crystal & symmetry & system & theory & atomic volume [Å3/atom] \\
\hline
ordered Hg$_{0.4}$Cd$_{0.6}$S$_{0.8}$Te$_{0.2}$ & R3m & - & PBEsol & 26.7 \\
ordered Zn$_{0.5}$Cd$_{0.5}$CsF$_3$ & P4/mmm & at 3 GPa & PET-OMAD-S (machine-learned potential) & 15.7 \\